Calculated properties

Formula	Symmetry	System	Theory	Remark	Result	experimental value
W$_4$V$_2$Hf$_3$	Immm	-	PET-MAD-S 1.6 (machine-learned potential)	-	K$_0$ 155 GPa	-
MoLi$_4$O$_5$	P-1	bromine at the oxygen position (BrO) (site 2 of 5), 1 out of 20	optB86b-vdW	-	cell spin magnetic moment 0.999 μ_B	-
Ni$_2$Ge$_3$O$_8$(110)	C2/m	d$_{slab}$ = 14.6 Å	DFT (PBEsol)	-	electron affinity (EA) 5.73 eV	-
CrKS$_2$(11-20)	P-3m1	d$_{slab}$ = 3.6 Å	DFT (PBEsol)	-	calculated bandgap 0.00 eV	-
BaMg2AgSi	I4mm	neutral Si-on-Mg antisite, 25-atom cell, from the pure elements	DFT (PBEsol)	-	formation enthalpy 0.15 eV	-
Ga$_3$InTe$_2$Se$_2$	P1	-	MACE-MPA-0+D3(BJ) (machine-learned potential)	-	atomic volume 28.5 Å3/atom	-
In2Ga5GeP2As6	P1	close pair	HSE06 hybrid DFT	doubtful: it includes the strain energy of another functional's geometry	defect pairing energy (negative when pairing is favourable) -0.166 eV	-
MgZnO2	Pmma	(100) surface, 19.1 Å film	HSE12	-	calculated bandgap 4.53 eV	Mg0.5Zn0.5O (alloy): band gap = 4.5 eV (film)